| crystal | symmetry | system | method | remark | result |
|---|---|---|---|---|---|
| C14 ZrMn2 | - | spins ferromagnetic | vdW-DF-cx | - | N(E) within ~0.4 eV of EF 1.301 states/eV per atom; near-EF spin polarization 12.12 %; largest local magnetic moment (spin contribution) 0.859 μB |
| tantalum disulphide | - | 2D form | DFT-PBE | - | N(E) within ~0.4 eV of EF 0.456 states/eV per atom; frequency of the highest optical mode at Γ in the computed cell 365.2 1/cm |
| Sr2Cu3InO7 | Pmmm | at 8 GPa | PBEsol+D3(BJ)+U | - | N(E) within ~0.4 eV of EF 0.237 states/eV per atom |
| MnFeNiO4 | Imma | - | DFT-PBEsol | - | N(E) within ~0.4 eV of EF 0.355 states/eV per atom; largest local magnetic moment (spin contribution) 3.402 μB |
| Mo1 Se8 Ta2 W1 | Imm2 | - | DFT-r2SCAN | - | N(E) within ~0.4 eV of EF 0.361 states/eV per atom |
| As3 Ga1 In2 | Cmcm | at 6 GPa | DFT (LDA) | - | N(E) within ~0.4 eV of EF 0.487 states/eV per atom |
| O8 Ta3 W1 | Immm | at 20 GPa | DFT-PBEsol | - | N(E) within ~0.4 eV of EF 0.398 states/eV per atom |
| As1 Cu6 Sb1 Se8 | Amm2 | -0.75% biaxial strain in the (001) plane | optB88-vdW | - | N(E) within ~0.4 eV of EF 0.490 states/eV per atom; E(ε) − E(0) 0.406 meV per atom; average in-plane stress (tensile positive) -0.418 GPa |
| Co1 W1 | Pm-3m | - | DFT-r2SCAN | - | N(E) within ~0.4 eV of EF 0.764 states/eV per atom; frequency of the highest optical mode at Γ in the computed cell 221.8 1/cm; largest local magnetic moment (spin contribution) 1.756 μB |
| Ca2Mn2N | P4/mmm | +1% biaxial strain in the (001) plane | DFT-PBE | - | N(E) within ~0.4 eV of EF 0.815 states/eV per atom; E(ε) − E(0) 1.315 meV per atom; average in-plane stress (tensile positive) 0.996 GPa |
| MnNiP | Pnma | - | DFT-r2SCAN | - | N(E) within ~0.4 eV of EF 0.636 states/eV per atom; near-EF spin polarization -9.65 %; largest local magnetic moment (spin contribution) 3.132 μB |
| Al1 Nb4 Te8 | F-43m | +3% biaxial strain in the (111) plane, other dimensions held | DFT-r2SCAN | - | N(E) within ~0.4 eV of EF 0.489 states/eV per atom |
| N2 Ta1 W1 | Pmm2 | Pmm2 order with 17% unlike pairs | optB86b-vdW | - | N(E) within ~0.4 eV of EF 0.334 states/eV per atom |
| O8 Ti2 V1 W1 | C222 | - | DFT-PBEsol | - | N(E) within ~0.4 eV of EF 0.482 states/eV per atom; near-EF spin polarization 40.26 %; largest local magnetic moment (spin contribution) 1.652 μB |
| TiTa2Nb3N6 | P3m1 | -0.8% biaxial strain in the (0001) plane | DFT-PBEsol | - | N(E) within ~0.4 eV of EF 0.294 states/eV per atom; E(ε) − E(0) 3.412 meV per atom; average in-plane stress (tensile positive) -6.346 GPa |
| Ge1 Sb8 Si5 | Pm | +3% uniaxial strain along [100] | DFT-PBEsol | doubtful | N(E) within ~0.4 eV of EF 0.318 states/eV per atom |